Calculated properties

According to DFT (r2SCAN), AuInSn (F-43m) has an unscreened free-electron (Drude) plasma energy of 6.71 eV, an energy of the lowest-lying plasmon of 12.64 eV, a localized surface plasmon resonance quality factor −ε_1/ε_2 at 633 nm of 0.53, an absorptance averaged over the solar spectrum in the opaque limit of 28 %, a luminous transmittance T_lum for a 10 nm thin film of 14 % and an average interband ε₂ between 800 and 2500 nm of 34.
At the DFT (r2SCAN) level, Pt₂Ru₃ (#12) shows an unscreened free-electron (Drude) plasma energy of 6.64 eV, a minimum principal-axis bare plasma energy ħω_p,min of 6.30 eV, a localized surface plasmon resonance quality factor −ε_1/ε_2 at 633 nm of 0.70, an absorptance averaged over the solar spectrum in the opaque limit of 21 %, a luminous transmittance T_lum for a 10 nm thin film of 8 % and an energy width ΔE of the hyperbolic window of 0.00 eV.
At the DFT (r2SCAN) level, Pd9Ge2Bi (P4/mmm) shows an unscreened free-electron (Drude) plasma energy of 2.93 eV, a minimum principal-axis bare plasma energy ħω_p,min of 2.47 eV, an energy of the lowest-lying plasmon of 14.17 eV, a localized surface plasmon resonance quality factor −ε_1/ε_2 at 633 nm of 0.19, an absorptance averaged over the solar spectrum in the opaque limit of 37 % and a luminous transmittance T_lum for a 10 nm thin film of 12 %.
At the DFT (r2SCAN) level, PdPt₄Rh₄ (#139) shows an unscreened free-electron (Drude) plasma energy of 6.27 eV, a minimum principal-axis bare plasma energy ħω_p,min of 6.16 eV, a localized surface plasmon resonance quality factor −ε_1/ε_2 at 633 nm of 0.93, an absorptance averaged over the solar spectrum in the opaque limit of 21 %, a luminous transmittance T_lum for a 10 nm thin film of 14 % and an energy width ΔE of the hyperbolic window of 0.00 eV.
At the DFT (r2SCAN) level, TiW₃ (#123) shows an unscreened free-electron (Drude) plasma energy of 7.16 eV, an energy of the lowest-lying plasmon of 15.25 eV, a localized surface plasmon resonance quality factor −ε_1/ε_2 at 633 nm of 0.06, an absorptance averaged over the solar spectrum in the opaque limit of 36 %, a luminous transmittance T_lum for a 10 nm thin film of 19 % and an energy width ΔE of the hyperbolic window of 0.00 eV.
At the DFT (r2SCAN) level, LaRuZn₂ (#62) shows an unscreened free-electron (Drude) plasma energy of 2.64 eV, a minimum principal-axis bare plasma energy ħω_p,min of 1.58 eV, an energy of the lowest-lying plasmon of 13.07 eV, an absorptance averaged over the solar spectrum in the opaque limit of 46 %, a luminous transmittance T_lum for a 10 nm thin film of 21 % and an energy width ΔE of the hyperbolic window of 0.00 eV.
At the DFT (r2SCAN) level, SrMg5Ir2 (Immm) shows an unscreened free-electron (Drude) plasma energy of 4.28 eV, a minimum principal-axis bare plasma energy ħω_p,min of 3.98 eV, an energy of the lowest-lying plasmon of 8.62 eV, a localized surface plasmon resonance quality factor −ε_1/ε_2 at 633 nm of 0.40, an absorptance averaged over the solar spectrum in the opaque limit of 38 % and a luminous transmittance T_lum for a 10 nm thin film of 31 %.
According to DFT (r2SCAN), ordered Hf₂CuAs₀.₅P₀.₅ (#6) has an unscreened free-electron (Drude) plasma energy of 3.93 eV, a minimum principal-axis bare plasma energy ħω_p,min of 2.45 eV, an energy of the lowest-lying plasmon of 18.58 eV, an absorptance averaged over the solar spectrum in the opaque limit of 51 %, a luminous transmittance T_lum for a 10 nm thin film of 33 % and an energy width ΔE of the hyperbolic window of 0.00 eV.
According to DFT (r2SCAN), CoInLa₃ (#12) has an unscreened free-electron (Drude) plasma energy of 2.50 eV, a minimum principal-axis bare plasma energy ħω_p,min of 2.29 eV, an energy of the lowest-lying plasmon of 10.63 eV, a localized surface plasmon resonance quality factor −ε_1/ε_2 at 633 nm of 0.09, an absorptance averaged over the solar spectrum in the opaque limit of 41 % and a luminous transmittance T_lum for a 10 nm thin film of 21 %.
According to DFT (r2SCAN), Rh₆Se₈Sr (#148) has an unscreened free-electron (Drude) plasma energy of 1.51 eV, a minimum principal-axis bare plasma energy ħω_p,min of 1.21 eV, an energy of the lowest-lying plasmon of 19.11 eV, an absorptance averaged over the solar spectrum in the opaque limit of 52 %, a luminous transmittance T_lum for a 10 nm thin film of 28 % and an energy width ΔE of the hyperbolic window of 0.00 eV.
At the DFT (r2SCAN) level, Ca4Mg3In2 (P-3m1) shows an unscreened free-electron (Drude) plasma energy of 3.37 eV, a minimum principal-axis bare plasma energy ħω_p,min of 3.13 eV, an energy of the lowest-lying plasmon of 10.31 eV, a localized surface plasmon resonance quality factor −ε_1/ε_2 at 633 nm of 0.58, an absorptance averaged over the solar spectrum in the opaque limit of 35 % and a luminous transmittance T_lum for a 10 nm thin film of 34 %.
According to DFT (r2SCAN), Fe₄NbZn (#216) has an unscreened free-electron (Drude) plasma energy of 3.01 eV, an energy of the lowest-lying plasmon of 16.33 eV, an absorptance averaged over the solar spectrum in the opaque limit of 39 %, a luminous transmittance T_lum for a 10 nm thin film of 18 % and an average interband ε₂ between 800 and 2500 nm of 52.